First-principles data

KZrO3 (C2/m) by r²SCAN => mean atomic volume 14.5 Å3/atom